* Bi3NbO5 (space group P-1): r2SCAN+rVV10 E_f -1.77 eV atom⁻¹
* Bi3GdO6 (space group Ia-3, No. 206): r2SCAN+rVV10 E_f -1.87 eV atom⁻¹
* MnCuZnP2 (space group Pnma): r2SCAN+rVV10 E_f -0.30 eV atom⁻¹
* Ni2Sb2Te5 (space group C2/m, No. 12): r2SCAN+rVV10 E_f -0.14 eV atom⁻¹
* Pd2SeS (space group P42/mcm, No. 132): r2SCAN+rVV10 E_f -0.38 eV atom⁻¹
* Au2WSiTe5 (space group P-1): r2SCAN+rVV10 E_f -0.04 eV atom⁻¹
* Fe5VTi6N2 (space group R-3m, No. 166): r²SCAN E_f -0.71 eV atom⁻¹
* La2Sr3Sb4 (space group Pc, No. 7): HSE E_f -1.32 eV atom⁻¹
* Mn2Au2Te (space group Cmcm): r2SCAN+rVV10 E_f -0.18 eV atom⁻¹
* Sc12Co7B16 (space group P6/mmm): r²SCAN E_f -0.63 eV atom⁻¹
* BaB3C2N (space group C2, No. 5): SCAN E_f -0.67 eV atom⁻¹
* CoAu2Mo2Te5 (space group P21/m): r2SCAN+rVV10 E_f -0.14 eV atom⁻¹
* Sc3Ti5Ni8 (space group Pm-3m): r²SCAN E_f -0.35 eV atom⁻¹
* V2FeMn3F12 (space group Cmm2, No. 35): r2SCAN+U E_f -2.90 eV atom⁻¹
* Pt3GeSe5 (space group P21/m, No. 11): r2SCAN+rVV10 E_f -0.38 eV atom⁻¹
* DyFe6Ga6 (space group Immm): r²SCAN E_f -0.28 eV atom⁻¹
* NiSc2SbO6 (space group R-3): r2SCAN+U+rVV10 E_f -2.65 eV atom⁻¹
* VGaO3 (space group C2/c, No. 15): r2SCAN+U E_f -2.36 eV atom⁻¹
* AuCuFe2P2 (space group Cm, No. 8): r2SCAN+rVV10 E_f -0.21 eV atom⁻¹
* BeMn6Ti2Hf2Si (space group P-3m1, No. 164): r²SCAN E_f -0.25 eV atom⁻¹
* Sc2Cd2O5 (space group C2/m, No. 12): r²SCAN E_f -2.66 eV atom⁻¹
* NbMoSn2 (space group Cmmm): r²SCAN E_f 0.01 eV atom⁻¹
* Nb2MgN4 (space group Ima2, No. 46): r2SCAN+rVV10 E_f -1.17 eV atom⁻¹
* VAl2MnTeSe4 (space group Pm, No. 6): r²SCAN E_f -0.89 eV atom⁻¹
* GaGeF7 (space group C2221, No. 20): r2SCAN+rVV10 E_f -2.73 eV atom⁻¹
* Ga3Sr2Si4 (space group I4/mmm, No. 139): r²SCAN E_f -0.15 eV atom⁻¹
* LTT NiLa2O4: r2SCAN+U E_f -3.04 eV atom⁻¹
* CaAgBi (space group F-43m): r2SCAN+rVV10 E_f -0.62 eV atom⁻¹
* V2In2Te5 (space group P-3m1, No. 164): r2SCAN+rVV10 E_f -0.52 eV atom⁻¹
* Hg2PoTe (space group Pbam, No. 55): r2SCAN+rVV10 E_f -0.09 eV atom⁻¹
* TaSc2MgS6 (space group P-1, No. 2): r2SCAN+rVV10 E_f -1.78 eV atom⁻¹
* Cu4SrO3 (space group Pmmm, No. 47): r²SCAN E_f -1.07 eV atom⁻¹